Simulation summary

short-circuited Al(111)/wurtzite GaN(0001)/Al(111) capacitor, 8 cation planes thick, fcc Al strained to fit the film, single domain | PBEsol in Quantum ESPRESSO on r2SCAN+rVV10 geometries (remark: not checked against measurements; an electrode reconstructed; an interface reacted; sensitive to the k-mesh) | out-of-plane electric field in the film (negative if it opposes the polarization) 0.7 MV/cm
zero-bias MIM junction of FE Hf0.5Zr0.5O2(111) (Pca2_1) with Ru(0001) on both sides, 6 cation planes thick, ordered alloy, at -1% biaxial strain, hcp Ru strained to fit the film, abrupt single-domain model, polarization counted from cubic fluorite | PBEsol on r2SCAN+rVV10 geometries (remark: not checked against measurements) | out-of-plane electric field in the film (negative if it opposes the polarization) 1.4 MV/cm
zero-bias MIM junction of FE HfO2(001) (Pca2_1) with Cu(111) on both sides, single-domain film of 8 cation layers, sharp interfaces, fcc Cu electrodes strained to the film lattice, P relative to cubic fluorite | PBEsol on r2SCAN+rVV10 geometries (remark: not checked against measurements; the electrode is strained by up to 5.3%) | out-of-plane electric field in the film (negative if it opposes the polarization) 1.3 MV/cm
short-circuited Al(111)/wurtzite Zn0.67Mg0.33O(0001)/Al(111) capacitor, 8 cation planes thick, ordered alloy with zigzag chains of the rarer cation, fcc Al strained to fit the film, single domain | LDA on r2SCAN+rVV10 geometries (remark: not checked against measurements; an electrode reconstructed; an interface reacted; carriers spilled into the film in r2SCAN+rVV10, so barriers and fields reflect a pinned band edge, not the interface) | out-of-plane electric field in the film (negative if it opposes the polarization) -0.2 MV/cm
wurtzite-phase Al0.67Sc0.33N (0001) layer between two grounded Ti-terminated TiN (111) contacts, 8 cation planes thick, ordered alloy with zigzag chains of the rarer cation, rock-salt TiN strained to fit the film, abrupt single-domain model, with 1 N added for each outermost cation at its top interface, polarized toward the top interface | PBEsol on r2SCAN+rVV10 geometries (remark: not checked against measurements; the electrode is strained by up to 5.6%) | out-of-plane electric field in the film (negative if it opposes the polarization) 7.2 MV/cm
zero-bias MIM junction of FE Hf0.5Zr0.5O2(001) (Pca2_1) with Ir(110) on both sides, tFE = 8 cation layers, ordered alloy, Ir (FCC) strained to match the FE, single domain, abrupt metal/FE interfaces, P = 0 for cubic fluorite | r2SCAN+rVV10 (remark: not checked against measurements) | out-of-plane electric field in the film (negative if it opposes the polarization) 0.5 MV/cm
a shorted capacitor of polar (Pca21) Hf0.5Zr0.5O2 (001) between Zr(0001) electrodes, 8 cation planes thick, ordered alloy, hcp Zr strained to fit the film, abrupt single-domain model, polarization counted from cubic fluorite | RPBE on r2SCAN+rVV10 geometries (remark: not checked against measurements; the electrode is strained by up to 6.6%; an electrode reconstructed) | out-of-plane electric field in the film (negative if it opposes the polarization) 2.5 MV/cm
short-circuited TiN(111)/Pca2_1-Hf0.5Zr0.5O2(001)/TiN(111) heterostructure with each electrode terminated by its Ti plane, t = 8 cation layers, ordered alloy, B1 TiN strain-matched to the film, abrupt monodomain model, P = 0 for cubic fluorite, 1/2 excess O per outermost cation at the top interface, P pointing from bottom to top | RPBE on r2SCAN+rVV10 geometries (remark: not checked against measurements) | out-of-plane electric field in the film (negative if it opposes the polarization) -2.2 MV/cm
a shorted capacitor of wurtzite Al0.67Sc0.33N (0001) between Pt(111) electrodes, 8 cation planes thick, ordered alloy with zigzag chains of the rarer cation, fcc Pt strained to fit the film, abrupt single-domain model, with Al in place of all the outermost cations at its top interface, polarized away from the top interface | PBEsol on r2SCAN+rVV10 geometries (remark: not checked against measurements) | out-of-plane electric field in the film (negative if it opposes the polarization) 1.2 MV/cm
shorted TiC/KNbO3/TiC ferroelectric capacitor (tetragonal P4mm film, all layers (001)-oriented), 17 cation planes thick, ending in NbO2, rock-salt TiC strained to fit the film, abrupt single-domain model | PBEsol on r2SCAN+rVV10 geometries (remark: not checked against measurements; the electrode is strained by up to 8.1%; sensitive to the k-mesh; carriers spilled into the film in r2SCAN+rVV10, so barriers and fields reflect a pinned band edge, not the interface) | out-of-plane electric field in the film (negative if it opposes the polarization) -0.9 MV/cm
a shorted capacitor of tetragonal (P4mm) BaTiO3 (001) between Au(001) electrodes, 16 cation planes thick, ending in TiO2 below and BaO above, fcc Au strained to fit the film, abrupt single-domain model, polarized toward the top interface, reached by spontaneous reversal from the opposite polarity | PBEsol on r2SCAN+rVV10 geometries (remark: not checked against measurements; sensitive to the k-mesh; a band edge is near the Fermi level in r2SCAN+rVV10, so carriers may spill into the film) | out-of-plane electric field in the film (negative if it opposes the polarization) 0.6 MV/cm
tetragonal-phase (P4mm) BaTiO3(001) with RuO2-terminated SrRuO3(001) top and bottom contacts shorted together, thickness 17 cation planes, terminated by BaO, in-plane biaxial strain -3%, SrRuO3 in the cubic perovskite structure strained to match the ferroelectric, abrupt junctions, single-domain state | r2SCAN+rVV10 (remark: not checked against measurements; sensitive to the k-mesh; sensitive to spin; carriers spilled into the film in r2SCAN+rVV10, so barriers and fields reflect a pinned band edge, not the interface) | out-of-plane electric field in the film (negative if it opposes the polarization) -4.3 MV/cm
tetragonal-phase (P4mm) KNbO3(001) with SrO-terminated SrNbO3(001) top and bottom contacts shorted together, ferroelectric thickness 17 cation layers, NbO2 terminal planes, cubic perovskite SrNbO3 contacts strained to match the film, ideally abrupt interfaces, one domain | RPBE on r2SCAN+rVV10 geometries (remark: not checked against measurements; sensitive to the k-mesh; carriers spilled into the film in r2SCAN+rVV10, so barriers and fields reflect a pinned band edge, not the interface; rough, as the potential in the film isn't linear) | out-of-plane electric field in the film (negative if it opposes the polarization) 0.3 MV/cm
zero-bias MIM junction of FE Hf0.5Zr0.5O2(001) (Pca2_1) with Mo(110) on both sides, 8 cation planes thick, ordered alloy, bcc Mo strained to fit the film, abrupt single-domain model, polarization counted from cubic fluorite, with 1/2 O removed and 1/2 N added for each outermost cation at its top interface, polarized away from the top interface | PBEsol on r2SCAN+rVV10 geometries (remark: not checked against measurements) | out-of-plane electric field in the film (negative if it opposes the polarization) -0.5 MV/cm
WZ AlN(0001) between (0001)-oriented cobalt plates with no voltage across them, 8 cation planes thick, hcp Co strained to fit the film, abrupt single-domain model | PBEsol on r2SCAN+rVV10 geometries (remark: not checked against measurements; an electrode reconstructed) | out-of-plane electric field in the film (negative if it opposes the polarization) 0.5 MV/cm
wurtzite-phase Al0.67Sc0.33N (0001) layer between two grounded Rh-terminated RhAl (001) contacts, RhAl of CsCl structure type constrained to the film's in-plane cell, ordered alloy 8 cationic layers thick with minority cations along zigzag chains, one domain, sharp interfaces | r2SCAN+rVV10 (remark: not checked against measurements; the electrode is strained by up to 5.3%) | out-of-plane electric field in the film (negative if it opposes the polarization) -5.4 MV/cm
short-circuited Rh(001)/wurtzite AlN(0001)/Rh(001) capacitor, idealized single-domain stack with sharp interfaces, film of 8 cation planes, its in-plane lattice imposed on cubic close-packed Rh | LDA on r2SCAN+rVV10 geometries (remark: not checked against measurements) | out-of-plane electric field in the film (negative if it opposes the polarization) -0.5 MV/cm
a shorted capacitor of tetragonal (P4mm) PbTiO3 (001) between RuO2-ended SrRuO3(001) electrodes, 13 cation planes thick, ending in PbO, cubic perovskite SrRuO3 strained to fit the film, abrupt single-domain model | PBEsol on r2SCAN+rVV10 geometries (remark: not checked against measurements; a band edge is near the Fermi level in r2SCAN+rVV10, so carriers may spill into the film) | out-of-plane electric field in the film (negative if it opposes the polarization) -4.0 MV/cm
wurtzite-phase Zn0.67Mg0.33O (0001) layer between two grounded Ta-terminated TaN (111) contacts, 8-cation-layer film, minority cations ordered in zigzag chains, rocksalt TaN electrodes strained to the film lattice, monodomain | RPBE on r2SCAN+rVV10 geometries (remark: not checked against measurements; an interface reacted; carriers spilled into the film in r2SCAN+rVV10, so barriers and fields reflect a pinned band edge, not the interface) | out-of-plane electric field in the film (negative if it opposes the polarization) -2.4 MV/cm
a shorted capacitor of wurtzite Al0.67Sc0.33N (0001) between Al(111) electrodes, 8 cation planes thick, ordered alloy with zigzag chains of the rarer cation, fcc Al strained to fit the film, abrupt single-domain model, with 1/3 O added for each outermost cation at its top interface, polarized away from the top interface | TASK on r2SCAN+rVV10 geometries (remark: not checked against measurements; an electrode reconstructed) | out-of-plane electric field in the film (negative if it opposes the polarization) -5.8 MV/cm
short-circuited Mo(110)/wurtzite GaN(0001)/Mo(110) capacitor, tFE = 8 cation layers, Mo (bcc) strained to the FE, abrupt interfaces, single domain | LDA on r2SCAN+rVV10 geometries (remark: not checked against measurements; a band edge is near the Fermi level in r2SCAN+rVV10, so carriers may spill into the film) | out-of-plane electric field in the film (negative if it opposes the polarization) 5.8 MV/cm
Pd(001)/P4mm-PbTiO3(001)/Pd(001) junction in short circuit, 16 cation planes thick, ending in TiO2 below and PbO above, fcc Pd strained to fit the film, abrupt single-domain model, polarized toward the top interface | PBEsol on r2SCAN+rVV10 geometries (remark: not checked against measurements) | out-of-plane electric field in the film (negative if it opposes the polarization) -1.4 MV/cm
MFM capacitor at 0 V (ferroelectric: Pca21 ZrO2 (001), both electrodes: Co-terminated CoSi2 (001)), single-domain film of 8 cation layers, abrupt interfaces, fluorite CoSi2 coherently strained to the film, cubic fluorite as the polarization reference | PBEsol on r2SCAN+rVV10 geometries (remark: not checked against measurements) | out-of-plane electric field in the film (negative if it opposes the polarization) 5.7 MV/cm
short-circuited Pd(111)/wurtzite Al0.67Sc0.33N(0001)/Pd(111) capacitor, 8-cation-layer monodomain film, zigzag-chain ordering of the minority cation, abrupt interfaces, face-centered cubic palladium strained to match | self-consistent HSE06 on r2SCAN+rVV10 geometries (remark: not checked against measurements; a hybrid is unreliable in the metal) | out-of-plane electric field in the film (negative if it opposes the polarization) -1.6 MV/cm